We ran PBEsol on Y substituting for Hf (14-fold site) in Hf4Al3 (P6/mmm) (under +3% of biaxial strain in the (0001) plane, 25% Y) and found that its density of states within about 0.4 eV of the Fermi level is 0.664 states/eV per atom.
When the CsCu<sub>2</sub>Cl<sub>2</sub>I(1 0 0) surface (P2<sub>1</sub>/m, No. 11) (d<sub>slab</sub> = 7.1 Å) is calculated with GAM (remark: doubtful: it includes the strain energy of another functional's geometry), the surface energy is 0.14 J/m2.
We ran LDA on the Cr<sub>2</sub>Ta<sub>2</sub>C<sub>3</sub>(1 1 0) surface (C2/m, No. 12) (d<sub>slab</sub> = 8.6 Å) (remark: doubtful: it includes the strain energy of another functional's geometry) and found that its surface energy is 3.69 J/m2.
We ran HSE06+D3(BJ) on Zr2Sn2S5Se3 (P3m1) and found that its calculated widest gap near the Fermi level is 1.282 eV and its calculated gap between filled and empty levels is 1.282 eV.
When an indium substitutional on mercury (site 3 of 3) in Hg<sub>3</sub>SSe<sub>2</sub> (Cc, No. 9) (1 in every 18 substituted) is calculated with HSE06 (remark: doubtful: it includes the strain energy of another functional's geometry), the substitution energy is -0.68 eV.
We ran LDA on a sheet of Ge2STe (Pmc21) (1 layer) and found that its calculated band gap is 1.02 eV.
When the FeIr<sub>8</sub>(1 0 0) surface (I4/mmm, No. 139) (d<sub>slab</sub> = 8.1 Å) is calculated with r2SCAN (remark: doubtful), the mean distance to the nearest neighbour is 2.596 Å, the distance between the film's outermost nuclei is 6.568 Å and the shortest distance between two atoms is 2.566 Å.
When a 2D sheet of 4H-CdBr<sub>2</sub> (N = 2 layers) is calculated with mTASK, the electron affinity is 2.59 eV.
When the AlSiCN(11-20) surface (P3m1, No. 156) (d<sub>slab</sub> = 9.3 Å) is calculated with PBEsol, the ionization energy is 5.32 eV.
When Te substituting for Se in AgInSe2 (R-3m) (1 in 26) is calculated with r2SCAN (remark: doubtful: it includes the strain energy of another functional's geometry), the substitution energy is 0.52 eV.
When the In<sub>8</sub>Al(1 0 0) surface (I4/mmm, No. 139) (d<sub>slab</sub> = 10.1 Å) is calculated with LDA, the work function is 3.88 eV.
When the (11-20) surface of Hf2TiSiC4 (P3m1) (5.1 Å film) is calculated with r²SCAN+D3(BJ)+SOC, the electron affinity is 2.60 eV.
We ran PBEsol on Mn substituting for Co in K2AuCoO4 (Pm) (1 in 4) and found that its net spin moment of the cell is 10 μB and its largest spin moment on one atom is 3.127 μB.
We ran PBEsol on neutral hydrogen in an interstitial position in ScBiSe (P4/nmm, No. 129) (supercell size: 24 atoms) and found that its density of states within about 0.4 eV of the Fermi level is 0.476 states/eV per atom.
We ran r²SCAN+rVV10 on a neutral manganese vacancy defect in Sc<sub>2</sub>Mn<sub>3</sub>Al (R-3m, No. 166) (24-atom supercell, referenced to the pure elements) and found that its formation energy is 2.03 eV.
When Sc<sub>4</sub>CdGa<sub>11</sub> (Ama2, No. 40) (dopants far apart) is calculated with rMS-RPBEl, the density of states within about 0.4 eV of the Fermi level is 0.347 states/eV per atom.
When Ti substituting for Sc in Sc3C2 (R-3c) (1 in 18) is calculated with HSE06 (remark: doubtful: the cells may differ in a second way, such as a distortion that only some of them made, so their differences needn't come from the stated change), the substitution energy is -0.14 eV.
We ran BEEF-vdW on the Al<sub>5</sub>P<sub>2</sub>As<sub>2</sub>Sb(0 1 0) surface (Cm, No. 8) (d<sub>slab</sub> = 8.0 Å) and found that its ionization energy is 5.61 eV.
When an oxygen substitutional on nitrogen (site 1 of 7) in ZrTi<sub>5</sub>NbN<sub>7</sub> (Cm, No. 8) (1 in every 21 substituted) is calculated with r2SCAN, the density of states within about 0.4 eV of the Fermi level is 0.412 states/eV per atom.
When a gold substitutional on nickel in CaNi<sub>3</sub>Cu<sub>2</sub> (P6/mmm, No. 191) (1 in every 18 substituted) is calculated with r2SCAN, the density of states within about 0.4 eV of the Fermi level is 0.859 states/eV per atom.
We ran PBEsol on the Mg<sub>3</sub>Zn<sub>3</sub>S<sub>5</sub>Se(0 1 0) surface (Cm, No. 8) (d<sub>slab</sub> = 11.8 Å) and found that its electron affinity is 3.50 eV.
When the Sn<sub>4</sub>SbP<sub>2</sub>(10-11) surface (R-3m, No. 166) (d<sub>slab</sub> = 10.5 Å) is calculated with PET-OMAD-S (machine-learned potential), the surface energy is 0.51 J/m2.
When BaIr2As2 (I4/mmm) is calculated with r²SCAN+rVV10+SOC, the density of states within about 0.2 eV of the Fermi level is 0.524 states/eV per atom.
When TaReSi (P31m, No. 157) is calculated with TM, the density of states within about 0.4 eV of the Fermi level is 0.548 states/eV per atom.
We ran r2SCAN on the (10-10) surface of SrMgAu2Ga2 (P-3m1) (3.9 Å film) and found that its work function is 3.78 eV.
We ran HSE06+D3(BJ) on a 2D sheet of VPt<sub>2</sub>SSe<sub>5</sub> (Cm, No. 8) (N = 2 layers) (remark: doubtful: this k-mesh is coarse for a metal) and found that its electron affinity is 4.92 eV.
We ran r²SCAN+D3(BJ)-ATM on an antimony substitutional on tellurium in AgCuGa<sub>2</sub>Se<sub>2</sub>Te<sub>2</sub> (C2, No. 5) (1 in every 10 substituted) and found that its substitution energy is 1.12 eV.
We ran PET-MAD-S 1.6+D3(BJ) (machine-learned potential) on a neutral Cd vacancy (site 2 of 4) in Cd5Hg3Te8 (P-4) (32-atom cell, from the pure elements) and found that its formation energy is 2.31 eV.
We ran LDA on the In<sub>5</sub>Se(0 1 0) surface (Cm, No. 8) (d<sub>slab</sub> = 5.8 Å) (remark: doubtful: it includes the strain energy of another functional's geometry) and found that its surface energy is 0.50 J/m2.
When a neutral germanium vacancy defect (next to 4 Si) in Si<sub>2</sub>GeSn (Pmm2, No. 25) (supercell size: 32 atoms) is calculated with HSE12s, the density of states within about 0.4 eV of the Fermi level is 0.141 states/eV per atom.
When an indium substitutional on germanium in La<sub>2</sub>Ni<sub>2</sub>GeAs (P-6m2, No. 187) (1 in every 4 substituted) is calculated with PBEsol, the density of states within about 0.4 eV of the Fermi level is 0.731 states/eV per atom.
We ran r²SCAN+D3(BJ) on a bromine substitutional on oxygen (site 3 of 3) in MgLa<sub>2</sub>TiO<sub>6</sub> (P2<sub>1</sub>/c, No. 14) (1 in every 24 substituted) and found that its net spin moment of the cell is 1 μB and its largest spin moment on one atom is 0.263 μB.